First-principles data

1. a single Ru adatom on W(110) with Ir in a quarter of its top layer: PBEsol (remark: the same calculation in r2SCAN+rVV10 missed its lab check on metal adatoms; the added element's arrangement is assumed) adatom adsorption energy, E_ads = E(slab+atom) − E(slab) − E(atom) -7.400 eV
2. surface reaction Si2H6* → SiH3SiH2* + H* on the Si-terminated PtSi(011) surface (axes b < a < c): harmonic transition-state theory on RPBE//rev-vdW-DF2 log10 of the reverse rate constant in s⁻¹ at 300 °C, per site at unit coverages -0.7, log10 of the reactive sticking probability at 300 °C -7.2